Relaxed structures from a DFT study of the etch step HCl(g) → Cl (held as an anion, near the surface but with no covalent bond to it) + H (on 1 O) (HCl splitting its H-Cl bond, starting over Ta and O) on amorphous Ta2O5 with 4.7 OH per nm²

They can include metastable forms, forms that only their symmetry keeps from distorting, and reference structures, such as a clean host or a free molecule. Many lattices were held, and may come from another functional. Learned potentials proposed many of the starting structures, and made any amorphous part.

A slab (1 Cl, 13 H, 66 O and 24 Ta atoms), relaxed in r2SCAN+rVV10 with the first 49 atoms held:
104
Lattice="11.1278 0 0 -0.443 11.4116 0 0 0 27.5" pbc="T T F"
H 3.724 9.519 6
H 2.882 7.387 6.176
O 2.842 9.295 6.318
O 2.924 6.495 6.567
H 0.595 9.244 6.573
H 1.854 0.684 7.546
O 0.745 9.534 7.479
H 6.773 5.905 7.679
O 9.882 7.999 7.74
O 7.698 6.181 7.752
O 4.599 10.291 7.785
O 2.536 0.328 8.125
O 4.84 5.154 8.054
Ta 2.679 9.712 8.248
Ta 3.183 6.081 8.387
O 7.596 0.341 8.471
O 9.711 10.951 8.577
H 5.228 4.593 8.747
O 1.61 5.16 8.701
O 10.525 2.332 8.774
O 10.202 5.142 8.752
Ta 9.133 6.652 8.841
O 3.209 7.957 8.753
Ta 5.841 0.005 9.033
O 1.934 2.64 8.963
Ta 10.502 9.309 9.037
O 4.866 1.625 9.154
Ta 9.224 1.087 9.33
Ta 0.371 3.85 9.551
O 7.918 2.576 9.663
O 1.227 9.525 9.707
Ta 3.028 1.444 9.814
O 8.508 8.423 9.819
O 3.427 10.754 9.916
O -0.254 7.551 10.129
O 3.652 5.793 10.381
O 8.093 5.995 10.474
O 5.946 4.169 10.618
O 5.814 10.594 10.649
Ta 7.89 4.029 10.814
O 9.86 3.814 10.904
O 9.649 0.663 11.041
O 5.704 8.032 10.97
O 10.435 9.963 11.014
O 1.763 1.004 11.234
O 3.557 2.826 11.165
O 1.224 3.877 11.188
Ta 7.494 7.897 11.373
O 2.809 8.551 11.393
Ta 4.327 4.605 11.547
Ta 0.812 8.427 11.55
Ta 4.375 9.526 11.609
Ta -0.194 11.403 12.211
O 1.204 6.772 12.415
O 7.679 9.403 12.507
O 3.77 11.227 12.507
O -0.049 2.023 12.564
O 8.014 3.509 12.592
Ta 1.952 2.724 12.725
O 10.166 8.132 12.737
O 0.988 9.981 12.736
O 2.92 4.608 12.949
O 9.976 5.431 12.929
O 5.375 5.493 12.884
Ta 10.043 3.57 12.989
O 7.695 6.818 12.986
O 4.835 9.03 13.337
O 3.573 2.316 13.695
O 9.687 11.136 13.685
O 1.643 0.882 13.762
O 0.787 3.931 13.831
Ta 1.8 5.859 14.031
Ta 9.684 6.94 14.04
Ta 3.503 0.4 14.093
O 7.2 0.053 14.212
O 3.078 7.198 14.218
Ta 8.154 10.251 14.153
Ta 6.49 5.945 14.317
O 9.41 3.212 14.772
O 0.158 6.626 14.913
O 8.638 8.476 15.011
O 2.921 10.098 15.014
O 8.343 5.714 15.133
O 5.652 7.244 15.223
Ta 4.043 8.574 15.162
O 6.307 4.3 15.301
O 4.866 0.81 15.463
O 2.36 5.271 15.816
Ta 8.03 3.804 15.926
H 8.301 8.285 15.983
Ta 6.563 0.364 16.11
O 5.512 9.704 16.059
O 8.01 10.754 16.158
O 7.409 2.061 16.326
H 1.879 4.619 16.333
H 6.093 9.135 16.628
H 3.048 6.924 16.824
O 3.385 7.837 16.772
H 8.171 10.111 16.886
O 8.575 4.412 17.613
Cl 7.695 8.173 17.691
H 8.53 5.328 17.924
O 6.371 0.103 17.969
H 5.872 10.75 18.549

A slab (1 Cl, 13 H, 66 O and 24 Ta atoms), relaxed in r2SCAN+rVV10 with the first 49 atoms held:
104
Lattice="11.1278 0 0 -0.443 11.4116 0 0 0 27.5" pbc="T T F"
H 3.724 9.519 6
H 2.882 7.387 6.176
O 2.842 9.295 6.318
O 2.924 6.495 6.567
H 0.595 9.244 6.573
H 1.854 0.684 7.546
O 0.745 9.534 7.479
H 6.773 5.905 7.679
O 9.882 7.999 7.74
O 7.698 6.181 7.752
O 4.599 10.291 7.785
O 2.536 0.328 8.125
O 4.84 5.154 8.054
Ta 2.679 9.712 8.248
Ta 3.183 6.081 8.387
O 7.596 0.341 8.471
O 9.711 10.951 8.577
H 5.228 4.593 8.747
O 1.61 5.16 8.701
O 10.525 2.332 8.774
O 10.202 5.142 8.752
Ta 9.133 6.652 8.841
O 3.209 7.957 8.753
Ta 5.841 0.005 9.033
O 1.934 2.64 8.963
Ta 10.502 9.309 9.037
O 4.866 1.625 9.154
Ta 9.224 1.087 9.33
Ta 0.371 3.85 9.551
O 7.918 2.576 9.663
O 1.227 9.525 9.707
Ta 3.028 1.444 9.814
O 8.508 8.423 9.819
O 3.427 10.754 9.916
O -0.254 7.551 10.129
O 3.652 5.793 10.381
O 8.093 5.995 10.474
O 5.946 4.169 10.618
O 5.814 10.594 10.649
Ta 7.89 4.029 10.814
O 9.86 3.814 10.904
O 9.649 0.663 11.041
O 5.704 8.032 10.97
O 10.435 9.963 11.014
O 1.763 1.004 11.234
O 3.557 2.826 11.165
O 1.224 3.877 11.188
Ta 7.494 7.897 11.373
O 2.809 8.551 11.393
Ta 0.811 8.438 11.544
Ta 4.332 4.611 11.554
Ta 4.38 9.515 11.615
Ta -0.214 11.409 12.222
O 1.202 6.775 12.435
O 7.695 9.413 12.467
O 3.768 11.206 12.513
O -0.046 2.03 12.558
O 8.012 3.515 12.59
Ta 1.952 2.709 12.716
O 10.191 8.111 12.707
O 0.99 9.985 12.729
O 5.38 5.5 12.897
Ta 10.044 3.598 12.977
O 2.923 4.595 12.956
O 9.977 5.443 12.986
O 7.695 6.823 13.002
O 4.824 8.994 13.343
O 3.567 2.282 13.682
O 9.691 11.116 13.696
O 1.621 0.871 13.765
O 0.793 3.921 13.839
Ta 1.764 5.828 14.013
Ta 3.472 0.367 14.088
Ta 9.617 7.029 14.06
O 3.092 7.13 14.211
Ta 8.178 10.168 14.165
O 6.689 11.313 14.254
Ta 6.482 5.946 14.351
O 9.403 3.182 14.751
O 0.125 6.666 14.961
O 8.638 8.486 14.962
O 2.891 10.055 15
O 8.341 5.681 15.139
Ta 4.002 8.526 15.152
O 6.283 4.318 15.33
O 5.669 7.258 15.286
O 4.813 0.783 15.473
O 2.29 5.287 15.83
Ta 8.041 3.776 15.901
Ta 6.521 0.352 16.092
O 5.414 9.69 16.131
O 7.984 10.751 16.18
O 7.361 2.04 16.268
H 1.803 4.67 16.385
H 0.027 6.527 16.465
H 6.081 9.096 16.502
H 2.958 6.89 16.798
O 3.318 7.797 16.761
H 8.397 10.317 16.933
O 8.639 4.264 17.597
H 9.307 4.953 17.793
Cl -0.176 6.386 17.814
O 6.322 0.141 17.979
H 5.44 10.845 18.456

A slab (1 Cl, 13 H, 66 O and 24 Ta atoms), relaxed in r2SCAN+rVV10 with the first 49 atoms held:
104
Lattice="11.1278 0 0 -0.443 11.4116 0 0 0 27.5" pbc="T T F"
H 3.724 9.519 6
H 2.882 7.387 6.176
O 2.842 9.295 6.318
O 2.924 6.495 6.567
H 0.595 9.244 6.573
H 1.854 0.684 7.546
O 0.745 9.534 7.479
H 6.773 5.905 7.679
O 9.882 7.999 7.74
O 7.698 6.181 7.752
O 4.599 10.291 7.785
O 2.536 0.328 8.125
O 4.84 5.154 8.054
Ta 2.679 9.712 8.248
Ta 3.183 6.081 8.387
O 7.596 0.341 8.471
O 9.711 10.951 8.577
H 5.228 4.593 8.747
O 1.61 5.16 8.701
O 10.525 2.332 8.774
O 10.202 5.142 8.752
Ta 9.133 6.652 8.841
O 3.209 7.957 8.753
Ta 5.841 0.005 9.033
O 1.934 2.64 8.963
Ta 10.502 9.309 9.037
O 4.866 1.625 9.154
Ta 9.224 1.087 9.33
Ta 0.371 3.85 9.551
O 7.918 2.576 9.663
O 1.227 9.525 9.707
Ta 3.028 1.444 9.814
O 8.508 8.423 9.819
O 3.427 10.754 9.916
O -0.254 7.551 10.129
O 3.652 5.793 10.381
O 8.093 5.995 10.474
O 5.946 4.169 10.618
O 5.814 10.594 10.649
Ta 7.89 4.029 10.814
O 9.86 3.814 10.904
O 9.649 0.663 11.041
O 5.704 8.032 10.97
O 10.435 9.963 11.014
O 1.763 1.004 11.234
O 3.557 2.826 11.165
O 1.224 3.877 11.188
Ta 7.494 7.897 11.373
O 2.809 8.551 11.393
Ta 4.327 4.609 11.557
Ta 0.81 8.428 11.553
Ta 4.376 9.521 11.601
Ta -0.211 11.404 12.219
O 1.208 6.796 12.467
O 7.687 9.416 12.463
O 3.761 11.198 12.512
O -0.045 2.026 12.558
O 8.009 3.508 12.588
Ta 1.955 2.703 12.714
O 10.165 8.102 12.698
O 0.986 9.978 12.732
O 5.378 5.488 12.905
Ta 10.035 3.588 12.974
O 2.917 4.59 12.958
O 9.971 5.434 13
O 7.673 6.822 13.01
O 4.842 9.017 13.339
O 3.575 2.272 13.671
O 9.7 11.108 13.694
O 1.624 0.868 13.767
O 0.786 3.911 13.836
Ta 1.727 5.785 14.043
Ta 3.473 0.363 14.091
Ta 9.597 7.031 14.061
O 3.062 7.154 14.195
Ta 8.176 10.181 14.156
O 6.723 11.372 14.237
Ta 6.471 5.927 14.364
O 9.392 3.165 14.747
O 0.102 6.671 14.969
O 8.616 8.489 14.958
O 2.893 10.038 14.986
O 8.328 5.678 15.146
Ta 4.006 8.501 15.097
O 6.29 4.29 15.32
O 5.609 7.201 15.326
O 4.82 0.773 15.47
O 2.275 5.278 15.799
Ta 8.051 3.764 15.913
O 5.48 9.685 16.038
Ta 6.531 0.346 16.082
O 8.01 10.769 16.168
O 7.363 2.04 16.31
H 2.693 5.863 16.448
H 6.119 9.087 16.445
H 0.001 6.585 16.462
O 3.317 7.911 16.812
H 8.397 10.3 16.914
H 2.611 8.258 17.362
O 8.674 4.281 17.592
H 9.321 4.988 17.789
Cl -0.24 6.591 17.816
O 6.328 0.09 17.965
H 5.478 10.766 18.427

A slab (1 Cl, 13 H, 66 O and 24 Ta atoms), relaxed in r2SCAN+rVV10 with the first 49 atoms held:
104
Lattice="11.1278 0 0 -0.443 11.4116 0 0 0 27.5" pbc="T T F"
H 3.724 9.519 6
H 2.882 7.387 6.176
O 2.842 9.295 6.318
O 2.924 6.495 6.567
H 0.595 9.244 6.573
H 1.854 0.684 7.546
O 0.745 9.534 7.479
H 6.773 5.905 7.679
O 9.882 7.999 7.74
O 7.698 6.181 7.752
O 4.599 10.291 7.785
O 2.536 0.328 8.125
O 4.84 5.154 8.054
Ta 2.679 9.712 8.248
Ta 3.183 6.081 8.387
O 7.596 0.341 8.471
O 9.711 10.951 8.577
H 5.228 4.593 8.747
O 1.61 5.16 8.701
O 10.525 2.332 8.774
O 10.202 5.142 8.752
Ta 9.133 6.652 8.841
O 3.209 7.957 8.753
Ta 5.841 0.005 9.033
O 1.934 2.64 8.963
Ta 10.502 9.309 9.037
O 4.866 1.625 9.154
Ta 9.224 1.087 9.33
Ta 0.371 3.85 9.551
O 7.918 2.576 9.663
O 1.227 9.525 9.707
Ta 3.028 1.444 9.814
O 8.508 8.423 9.819
O 3.427 10.754 9.916
O -0.254 7.551 10.129
O 3.652 5.793 10.381
O 8.093 5.995 10.474
O 5.946 4.169 10.618
O 5.814 10.594 10.649
Ta 7.89 4.029 10.814
O 9.86 3.814 10.904
O 9.649 0.663 11.041
O 5.704 8.032 10.97
O 10.435 9.963 11.014
O 1.763 1.004 11.234
O 3.557 2.826 11.165
O 1.224 3.877 11.188
Ta 7.494 7.897 11.373
O 2.809 8.551 11.393
Ta 4.322 4.608 11.549
Ta 0.806 8.428 11.549
Ta 4.38 9.511 11.615
Ta -0.215 11.405 12.225
O 1.227 6.767 12.418
O 7.692 9.405 12.476
O 3.776 11.191 12.521
O -0.044 2.031 12.56
O 8.008 3.515 12.593
Ta 1.951 2.715 12.715
O 10.201 8.098 12.71
O 0.99 9.986 12.727
O 5.365 5.535 12.875
Ta 10.039 3.594 12.984
O 2.925 4.591 12.955
O 9.961 5.434 12.992
O 7.697 6.818 12.994
O 4.847 8.98 13.355
O 3.577 2.277 13.67
O 9.684 11.112 13.697
O 1.622 0.877 13.772
O 0.795 3.926 13.841
Ta 1.753 5.835 14.03
Ta 3.471 0.373 14.087
Ta 9.655 7.02 14.087
O 3.099 7.133 14.228
Ta 8.178 10.156 14.178
Ta 6.497 5.934 14.304
O 6.676 11.299 14.263
O 9.412 3.176 14.765
O 0.155 6.663 14.92
O 8.652 8.481 14.963
O 2.864 10.045 14.985
O 8.319 5.68 15.14
Ta 3.996 8.546 15.137
O 6.292 4.26 15.221
O 5.703 7.215 15.337
O 4.805 0.779 15.478
O 2.334 5.271 15.83
Ta 8.013 3.762 15.879
Ta 6.514 0.332 16.096
O 5.366 9.708 16.164
O 7.968 10.715 16.194
O 7.369 2.022 16.264
H 1.839 4.626 16.344
H 6.395 7.29 16.726
H 3.038 6.882 16.789
O 3.388 7.794 16.775
H 5.833 9.208 16.853
H 8.267 10.149 16.915
O 8.543 4.308 17.597
Cl 6.992 7.505 17.93
O 6.334 0.146 17.989
H 8.396 5.193 17.958
H 5.476 10.893 18.543

A slab (1 Cl, 13 H, 66 O and 24 Ta atoms), relaxed in r2SCAN+rVV10 with the first 49 atoms held:
104
Lattice="11.1278 0 0 -0.443 11.4116 0 0 0 27.5" pbc="T T F"
H 3.724 9.519 6
H 2.882 7.387 6.176
O 2.842 9.295 6.318
O 2.924 6.495 6.567
H 0.595 9.244 6.573
H 1.854 0.684 7.546
O 0.745 9.534 7.479
H 6.773 5.905 7.679
O 9.882 7.999 7.74
O 7.698 6.181 7.752
O 4.599 10.291 7.785
O 2.536 0.328 8.125
O 4.84 5.154 8.054
Ta 2.679 9.712 8.248
Ta 3.183 6.081 8.387
O 7.596 0.341 8.471
O 9.711 10.951 8.577
H 5.228 4.593 8.747
O 1.61 5.16 8.701
O 10.525 2.332 8.774
O 10.202 5.142 8.752
Ta 9.133 6.652 8.841
O 3.209 7.957 8.753
Ta 5.841 0.005 9.033
O 1.934 2.64 8.963
Ta 10.502 9.309 9.037
O 4.866 1.625 9.154
Ta 9.224 1.087 9.33
Ta 0.371 3.85 9.551
O 7.918 2.576 9.663
O 1.227 9.525 9.707
Ta 3.028 1.444 9.814
O 8.508 8.423 9.819
O 3.427 10.754 9.916
O -0.254 7.551 10.129
O 3.652 5.793 10.381
O 8.093 5.995 10.474
O 5.946 4.169 10.618
O 5.814 10.594 10.649
Ta 7.89 4.029 10.814
O 9.86 3.814 10.904
O 9.649 0.663 11.041
O 5.704 8.032 10.97
O 10.435 9.963 11.014
O 1.763 1.004 11.234
O 3.557 2.826 11.165
O 1.224 3.877 11.188
Ta 7.494 7.897 11.373
O 2.809 8.551 11.393
Ta 4.321 4.598 11.545
Ta 0.811 8.427 11.549
Ta 4.375 9.523 11.609
Ta -0.199 11.404 12.217
O 1.202 6.761 12.411
O 7.705 9.401 12.476
O 3.788 11.229 12.511
O -0.04 2.023 12.581
O 7.988 3.48 12.567
Ta 1.941 2.734 12.728
O 10.192 8.094 12.74
O 0.996 9.98 12.728
O 2.912 4.612 12.948
O 5.367 5.451 12.927
Ta 10.005 3.568 13.004
O 9.902 5.418 13.03
O 7.675 6.819 13.017
O 4.83 9.005 13.336
O 3.591 2.337 13.71
O 9.726 11.089 13.703
O 1.672 0.887 13.763
O 0.776 3.936 13.836
Ta 1.754 5.853 14.031
Ta 3.526 0.413 14.093
Ta 9.648 7.009 14.103
O 3.059 7.184 14.227
Ta 8.211 10.15 14.174
Ta 6.513 5.939 14.316
O 6.754 11.335 14.262
O 9.314 3.15 14.722
O 0.147 6.659 14.93
H 5.587 3.497 15.049
O 8.624 8.462 14.986
O 2.945 10.114 15.026
O 6.326 4.118 15.132
Ta 4.022 8.556 15.148
O 8.274 5.62 15.224
O 5.65 7.212 15.246
O 4.906 0.85 15.449
O 2.335 5.259 15.819
Ta 6.603 0.381 16.102
O 5.482 9.691 16.088
Ta 8.22 3.794 16.152
O 8.045 10.764 16.189
O 7.42 2.064 16.344
H 1.8 4.648 16.336
H 6.127 9.094 16.491
H 3.035 6.918 16.817
O 3.377 7.83 16.778
H 8.442 10.322 16.945
O 9.741 3.789 17.283
O 6.345 0.105 17.973
Cl 7.069 4.797 18.007
H 9.679 4.081 18.198
H 5.455 10.781 18.399

A slab (1 Cl, 13 H, 66 O and 24 Ta atoms), relaxed in r2SCAN+rVV10 with the first 49 atoms held:
104
Lattice="11.1278 0 0 -0.443 11.4116 0 0 0 27.5" pbc="T T F"
H 3.724 9.519 6
H 2.882 7.387 6.176
O 2.842 9.295 6.318
O 2.924 6.495 6.567
H 0.595 9.244 6.573
H 1.854 0.684 7.546
O 0.745 9.534 7.479
H 6.773 5.905 7.679
O 9.882 7.999 7.74
O 7.698 6.181 7.752
O 4.599 10.291 7.785
O 2.536 0.328 8.125
O 4.84 5.154 8.054
Ta 2.679 9.712 8.248
Ta 3.183 6.081 8.387
O 7.596 0.341 8.471
O 9.711 10.951 8.577
H 5.228 4.593 8.747
O 1.61 5.16 8.701
O 10.525 2.332 8.774
O 10.202 5.142 8.752
Ta 9.133 6.652 8.841
O 3.209 7.957 8.753
Ta 5.841 0.005 9.033
O 1.934 2.64 8.963
Ta 10.502 9.309 9.037
O 4.866 1.625 9.154
Ta 9.224 1.087 9.33
Ta 0.371 3.85 9.551
O 7.918 2.576 9.663
O 1.227 9.525 9.707
Ta 3.028 1.444 9.814
O 8.508 8.423 9.819
O 3.427 10.754 9.916
O -0.254 7.551 10.129
O 3.652 5.793 10.381
O 8.093 5.995 10.474
O 5.946 4.169 10.618
O 5.814 10.594 10.649
Ta 7.89 4.029 10.814
O 9.86 3.814 10.904
O 9.649 0.663 11.041
O 5.704 8.032 10.97
O 10.435 9.963 11.014
O 1.763 1.004 11.234
O 3.557 2.826 11.165
O 1.224 3.877 11.188
Ta 7.494 7.897 11.373
O 2.809 8.551 11.393
Ta 4.314 4.598 11.546
Ta 0.816 8.419 11.56
Ta 4.372 9.53 11.603
Ta -0.193 11.403 12.211
O 1.243 6.78 12.457
O 7.713 9.398 12.477
O 3.801 11.24 12.5
O -0.043 2.022 12.586
O 7.984 3.472 12.565
Ta 1.943 2.742 12.728
O 1.004 9.982 12.72
O 10.211 8.085 12.766
O 2.895 4.631 12.929
O 5.364 5.452 12.926
Ta 9.993 3.561 13.006
O 9.894 5.415 13.03
O 7.667 6.824 13.027
O 4.821 9.008 13.336
O 3.604 2.365 13.698
O 9.746 11.078 13.705
O 1.69 0.9 13.755
O 0.761 3.935 13.832
Ta 3.547 0.439 14.082
Ta 1.715 5.811 14.077
Ta 9.636 6.997 14.115
Ta 8.223 10.155 14.174
O 6.796 11.373 14.248
Ta 6.503 5.933 14.319
O 2.947 7.265 14.348
O 9.302 3.157 14.728
H 5.613 3.454 14.969
O 0.122 6.605 14.976
O 8.62 8.458 14.991
O 2.957 10.15 15.002
O 6.327 4.098 15.103
Ta 4.02 8.577 15.143
O 8.261 5.626 15.231
O 5.584 7.162 15.263
O 4.941 0.87 15.427
O 2.448 5.11 15.716
O 5.559 9.689 16.015
Ta 6.625 0.381 16.093
Ta 8.212 3.796 16.165
O 8.081 10.781 16.184
H 3.179 5.403 16.266
O 7.431 2.065 16.377
H 6.162 9.096 16.48
O 3.448 8.091 16.915
H 8.459 10.316 16.936
H 2.673 7.593 17.187
O 9.7 3.811 17.316
O 6.331 0.065 17.953
Cl 6.997 4.839 17.965
H 9.706 4.145 18.217
H 5.42 10.737 18.349
